Q: What does hybrid DFT (HSE06) give for a neutral Se vacancy (site 3 of 5) in Cd5HgSe5Te [Cm] (36-atom cell, from the pure elements) (remark: doubtful: it includes the strain energy of another functional's geometry)?
A: The formation energy is 2.21 eV.

Task: estimate the DFT (r2SCAN) result for Mn4Al4Si3Ge [I4mm, no. 107].
Answer: density of states within about 0.4 eV of the Fermi level 0.346 states/eV per atom, spin polarisation near the Fermi level -6.38 % and largest spin moment on one atom 1.974 μB

Q: What does DSH give for Pb_Si in 2H-SiC [P6_3mc, no. 186] (with 4.17% lead)?
A: The calculated widest gap near the Fermi level is 3.501 eV and the calculated gap between filled and empty levels is 3.501 eV.
In the lab, undoped SiC (2H, P63mc) shows a band gap of 3.3 eV (298 K, indirect, approximate).

Task: estimate the HISS result for Ga substituting for Ge in Ti5Ge3 [P-31m] (1 in 18).
Answer: density of states within about 0.4 eV of the Fermi level 0.390 states/eV per atom

Q: What does HSE12s give for the (0 0 1) facet of SmScSi [I4/mmm, no. 139] (7.8 Å thick film)?
A: The density of states within about 0.2 eV of the Fermi level is 0.171 states/eV per atom, the spin polarisation near the Fermi level is 17.49 % and the largest spin moment on one atom is 5.926 μB.

Q: What does DFT (r2SCAN) give for the (110) surface of HfNi2Te3 [C2/m] (11.2 Å film)?
A: The density of states within about 0.2 eV of the Fermi level is 0.550 states/eV per atom.

Task: estimate the SCAN result for Pb_Al in Ti2AlC MAX phase (with 25% lead).
Answer: density of states within about 0.4 eV of the Fermi level 0.370 states/eV per atom

Q: What does DFT (r2SCAN) give for the (1 0 0) facet of HfCoSi [I4/mmm, no. 139] (9.2 Å thick film)?
A: The work function is 4.19 eV.

Task: estimate the DFT (PBEsol) result for Sc4Ge2O [I4/mmm, no. 139] (remark: without LO-TO splitting).
Answer: highest zone-center phonon 594 cm⁻¹

Q: What does optB88-vdW give for Ni_Nb in Nb2O5 [P-1, no. 2] (1/8 substitution)?
A: The net spin moment of the cell is 2.991 μB and the largest spin moment on one atom is 1.129 μB.

Q: What does BEEF-vdW give for the (1 1 0) facet of CrGeO4 [I4_1md, no. 109] (8.8 Å thick film) (remark: doubtful: it includes the strain energy of another functional's geometry)?
A: The surface energy is 0.95 J/m².

Task: estimate the DFT (PBEsol) result for the (1 0 0) facet of TlSbF6 [C2/m, no. 12] (7.6 Å thick film).
Answer: mean distance to the nearest neighbour 2.012 Å, distance between the film's outermost nuclei 7.215 Å and shortest distance between two atoms 1.879 Å

Q: What does r2SCAN+rVV10 give for neutral V_Co in CoZnSb [F-43m, no. 216] (24-atom supercell, referenced to the pure elements) (remark: doubtful: it includes the strain energy of another functional's geometry)?
A: The formation energy is -0.08 eV.

Task: estimate the DFT (r2SCAN) result for Sn_Al in CaScAu4Al2 [R-3m, no. 166] (1/8 substitution).
Answer: substitution energy 0.37 eV

Task: estimate the DFT (r2SCAN) result for K_Y in M-YTaO4 [C2/c, no. 15] (1/8 substitution).
Answer: substitution energy 10.64 eV

Q: What does DFT (LDA) give for a sheet of ZrSn2Se6 [R-3] (1 layer)?
A: The calculated band gap is 0.16 eV.

Task: estimate the DFT (r2SCAN) result for a neutral Al vacancy in TiMo2Al2 [P4/mbm] (30-atom cell).
Answer: mean outward shift of the defect site's first shell of neighbours -0.054 Å and largest shift of a host atom 0.181 Å

Q: What does PBEsol+U give for Ba2UCoO6 [Fm-3m]?
A: The magnetic moment is 0.30 μB per atom.

Task: estimate the DFT (PBEsol) result for the (101) surface of Au2Sn [I4/mmm] (17.0 Å film).
Answer: density of states within about 0.2 eV of the Fermi level 0.326 states/eV per atom

Q: What does DFT (r2SCAN) give for neutral V_Zn (next to 2 Ga and 1 Zn) in Ba3Zn4Ga2 [C2/m, no. 12] (27-atom supercell, referenced to the pure elements)?
A: The formation energy is 0.76 eV.

Task: estimate the vdW-DF result for a neutral Co-on-Fe antisite in BaFeCoP2 [I-4m2] (25-atom cell).
Answer: density of states within about 0.4 eV of the Fermi level 0.644 states/eV per atom

Task: estimate the DFT (PBEsol) result for Y2FeC2 [C2/m] (remark: without LO-TO splitting).
Answer: highest zone-center phonon 705 cm⁻¹

Task: estimate the DFT (r2SCAN) result for MnFe7 [I4/mmm] (remark: doubtful).
Answer: density of states within about 0.4 eV of the Fermi level 0.530 states/eV per atom, spin polarisation near the Fermi level -11.99 % and largest spin moment on one atom 2.693 μB

Task: estimate the PET-MAD-S 1.6 (machine-learned potential) result for Cs2NiPo2 [Immm, no. 71].
Answer: volume 39.3 Å³ per atom

Q: What does hybrid DFT (HSE06) give for the (0 1 0) facet of CuIn3 [P2_1/m, no. 11] (11.8 Å thick film) (remark: doubtful: it includes the strain energy of another functional's geometry)?
A: The surface energy is 0.65 J/m².

Task: estimate the hybrid DFT (HSE06) result for Ru_Be in wurtzite BeO [P6_3mc, no. 186] (with 25% ruthenium).
Answer: calculated gap between filled and empty levels 1.415 eV

Q: What does DFT (r2SCAN) give for Ti4Pd2SiGe3 [Amm2, no. 38]?
A: The density of states within about 0.4 eV of the Fermi level is 0.606 states/eV per atom, the shear modulus (Hill average) is 85.01 GPa, the Young's modulus (Hill average) is 215.4 GPa, the energy of mixing from Ti2PdSi2 and Ti2PdGe2 in the P4/mbm structure is 1.632 meV/atom, the Poisson's ratio (Hill average) is 0.267 and the longitudinal speed of sound in a polycrystal is 6.185 km/s.

Task: estimate the DFT (PBEsol) result for the (0 1 0) facet of TiWNi2Si2 [P2_1/m, no. 11] (7.2 Å thick film).
Answer: surface energy 2.89 J/m²

Q: What does DFT (PBEsol) give for the (1 1 0) facet of K3CrH6 [Fm-3m, no. 225] (11.9 Å thick film)?
A: The largest spin moment on one atom is 2.233 μB.

Q: What does BEEF-vdW give for the (11-20) surface of CuGeAsSe [R3m] (7.9 Å film)?
A: The calculated smallest direct gap is 0.554 eV.

Q: What does DFT (r2SCAN) give for Ti2VPd9 [P4/mmm, no. 123]?
A: The density of states within about 0.4 eV of the Fermi level is 0.426 states/eV per atom, the spin polarisation near the Fermi level is 42.57 % and the largest spin moment on one atom is 1.910 μB.

Q: What does SCAN+rVV10 give for neutral S_Ge in CuCrGeS4 [C2/m, no. 12] (28-atom supercell, referenced to the pure elements) (remark: doubtful: it includes the strain energy of another functional's geometry)?
A: The formation energy is 2.43 eV.